Calculated properties

tetragonal LaRuSi3 in I4mm was studied in DFT-r2SCAN, where its elastic shear modulus equals 65.5 GPa, its elastic modulus (E) equals 166 GPa, its Poisson ratio (ν) equals 0.27, its density equals 5.94 g/cm³, its B equals 120 GPa and its A^U equals 0.02.
Within DFT-HSE06, orthorhombic NaCaNbO4 in Cmcm is found to have a theoretical energy band gap of 5.70 eV.
Within DFT-r2SCAN, MnRu3Al4 in I4/mmm is found to have a Mn 3d partial density of states at the Fermi level per eV per Mn atom of 0.23, a Ru 4d partial density of states at the Fermi level per eV per Ru atom of 0.42 and an Al 3p partial density of states at the Fermi level per eV per Al atom of 0.14.
trigonal CoPtGeAs in P3m1 was studied in DFT-r2SCAN, where its ω_p equals 5.19 eV, its rms electron group velocity at E_F equals 5.87 ×10⁵ m/s, its bulk resistivity × electron mean free path equals 11.3 ×10⁻¹⁶ Ω m², its ω_p,min equals 4.21 eV, its ħω_p (max) equals 5.61 eV and its resistivity–mean free path product along the best axis equals 9.68 ×10⁻¹⁶ Ω m².
triclinic BOS in P1 was studied in r²SCAN+rVV10 shifted to the HSE06 gap, where its theoretical blueshift of the absorption onset from the bandgap equals 1.11 eV, its direct absorption edge (α = 10 μm⁻¹) equals 3.31 eV, its direct absorption coefficient at 589 nm equals 0.00 per μm and its η_max of an ideal 0.5 μm thick solar cell (direct transitions only) equals 1.4 %.
Within DFT-r2SCAN, rhombohedral Cs4EuMg3F12 in R-3m is found to have a principal EFG component V_zz at the Eu site of 2.85 ×10²¹ V/m², a quadrupole asymmetry parameter for europium of 0.00, a magnitude of the Eu quadrupole coupling constant of 62.1 MHz and a highest Eu NQR frequency of 18.6 MHz.
Within DFT-r2SCAN, tetragonal Ti3Pd4Sb4 in I-42m is found to have a C11 of 155 GPa, a C12 of 101 GPa, a C13 of 97.4 GPa, a C33 of 153 GPa, a C44 of 50.0 GPa and a C66 of 54.9 GPa.
hexagonal AuTi4N3 in P63/mmc was studied in DFT-r2SCAN, where its absorption cross section per particle volume (C_abs/V) for a small sphere immersed in water, 400 to 700 nm equals 23 μm²/μm³ and its absorption cross section per particle volume (C_abs/V) for a small sphere immersed in water, 700 to 1350 nm equals 3.8 μm²/μm³.
tetragonal Ca2RuRh3Si4 in P-4m2 was studied in DFT-r2SCAN, where its principal EFG component V_zz at the Ca site equals -2.46 ×10²¹ V/m², its quadrupole asymmetry parameter for calcium equals 0.10, its magnitude of the Ca quadrupole coupling constant equals 2.43 MHz, its highest Ca NQR frequency equals 0.519 MHz, its principal EFG component V_zz at the Ru site equals 4.36 ×10²¹ V/m² and its quadrupole asymmetry parameter for ruthenium equals 0.00.
Within DFT-r2SCAN, orthorhombic Y3Sc2Zn3 in Immm (remark: metallic, and in good metals electrons carry most of the heat) is found to have a B/G of 1.75, a v_l of 4.68 km/s, a speed of sound (transverse waves) of 2.67 km/s, an average elastic wave velocity v_m of 2.96 km/s, a Debye temperature of 309 K and a κ_L,min of 0.68 W/mK.
Within DFT-r2SCAN, monoclinic LaYCo in Cm is found to have an ω_p of 1.32 eV, an rms electron group velocity at E_F of 1.50 ×10⁵ m/s, a bulk resistivity × electron mean free path of 45.9 ×10⁻¹⁶ Ω m², an ω_p,min of 0.98 eV, a ħω_p (max) of 1.71 eV and a resistivity–mean free path product along the best axis of 30.3 ×10⁻¹⁶ Ω m².
Within DFT-r2SCAN, tetragonal ScZr2NbO in P4/mmm is found to have an interband ε_2 at 0.5 eV of 56, an interband ε_2 at 0.75 eV of 42, an interband ε_2 at 1 eV of 38, an interband ε_2 at 1.25 eV of 34, an interband ε_2 at 1.5 eV of 31 and an interband ε_2 at 2 eV of 22.
orthorhombic Cu2SiTe2Se in Cmc21 was studied in DFT-r2SCAN, where its hydrostatic pressure coefficient of the energy gap equals 13.4 meV/GPa, its theoretical volume deformation potential of the band gap a_V equals -0.83 eV, its theoretical rate of change of the minimum vertical gap with the natural logarithm of volume equals -1.33 eV and its B equals 61.5 GPa.
Within DFT-r2SCAN, cubic V6InSn in Pm-3 is found to have a D(E_F) with spin-orbit interaction of 0.86 per eV per atom.
rhombohedral PbBi2Se4 in R-3m was studied in r²SCAN+rVV10, where its formation enthalpy equals -0.50 eV atom⁻¹.
triclinic MgTi2O4 in P1 was studied in DFT-HSE06, where its highest Ti on-site moment magnitude within atom-centered spheres equals 0.71 μB.